{"compound": "Ca5V3O13", "space_group": "P-6, No. 174", "method": "r2SCAN+U", "theoretical least direct gap [eV]": 2.77}
{"compound": "Rb8WMo8Sb6TeO48 (11-1)", "space_group": "C2, No. 5", "method": "DFT-r2SCAN", "surface energy [J/m2]": 0.6}
{"compound": "Hf15N16", "space_group": "Im-3m", "method": "DFT-r2SCAN", "net moment [μB/atom]": 0.0}
{"compound": "Nb3Ir5", "space_group": "Amm2", "system": "(100) surface", "method": "RPA, on RPBE's structures", "adsorption energy of CO in the RPA [eV]": -1.77}
{"compound": "La2Lu3YMoSb2", "space_group": "Pmm2, No. 25", "method": "DFT-r2SCAN", "theoretical band gap [eV]": 0.0}
{"compound": "Mn4GaAlC2", "space_group": "P-6m2", "method": "DFT-r2SCAN", "density [g/cm³]": 6.25, "energy above competing phases [meV/atom]": 0, "cohesive energy [eV/atom]": 4.51, "states at Fermi level [per eV per atom]": 0.36}
{"compound": "MgIn2Te4", "space_group": "R-3m, No. 166", "method": "r2SCAN+rVV10", "elongation of the equilibrium shape": 1, "flatness of the equilibrium shape": 3.04, "share of the equilibrium shape on its main form of face [%]": 63, "mean surface energy of the equilibrium shape [J/m²]": 0.23, "formation energy of a 5 nm particle [eV per atom]": -0.515}
{"compound": "Ti4Au2C3", "space_group": "P-3m1", "method": "DFT-r2SCAN", "volume [Å³/atom]": 13}